First-principles data

derived from HSE06, and from the study of self-trapping (r²SCAN, with the carrier's self-interaction removed), with any spin-orbit correction predicts that Sr2CuO2Cl (R-3m) has a calculated Eg (incl. any SOC shift) − STH level depth of 3.02 eV. DFT (r2SCAN) gives S4 Se1 Zn5 (I-4m2) a density ρ of 4.40 g cm⁻³, a decomposition energy ΔEd (compound minus competing phases) of 6 meV per atom and an atomization energy per atom of 3.12 eV per atom. DFT (r2SCAN) gives AgIn2SbTe2 (I-4m2) a modulus of elasticity in shear of 16 GPa and a Young's modulus of 43 GPa. r²SCAN, harmonic gives O6 Sn1 Ti2 (P4_2/mnm) a min. optical phonon freq. at Γ (DFT-r2SCAN, neg. if imag.) of -63 cm⁻¹, a highest zone-centre mode frequency from r²SCAN, neglecting LO–TO splitting of 793 cm⁻¹, a lowest cell-doubling phonon frequency (r2SCAN, negative if imaginary) of -67 cm⁻¹, a largest imaginary phonon frequency (r2SCAN, given as negative, 0 if none) of -67 cm⁻¹ and a maximum phonon energy ħω_max (r²SCAN) of 798 cm⁻¹. r²SCAN+rVV10 predicts that the As1 Cs2 Te3 (11-1) surface (P2_1/c) has a surface formation energy of 0.22 J m⁻². hybrid DFT (HSE06) gives K2 Sn1 Te5 (I4/mcm) a calculated band gap Eg of 1.03 eV. DFT (r2SCAN) predicts that ruthenium tetraboride (Pmmn) has a total magnetic moment per atom of 0.00 μ_B/atom. r²SCAN+rVV10 predicts that ThSc3Sb4 (Cmmm) has an average volume per atom of 27.1 A^3/atom. DFT (r2SCAN) gives Ni3Ga (Pm-3m) a modulus of elasticity in shear of 91 GPa and a Young's modulus of 237 GPa. DFT (r2SCAN) predicts that Ge1 N2 Y3 (P6_3/mmc) has an average volume per atom of 17.6 A^3/atom. r²SCAN+rVV10 gives the (10-11) surface of NdAg3Te3 (R-3) a surface formation energy of 0.47 J m⁻². DFT (r2SCAN) gives erbium phosphate (I4_1/amd) a density ρ of 6.25 g cm⁻³ and a decomposition energy ΔEd (compound minus competing phases) of -177 meV per atom.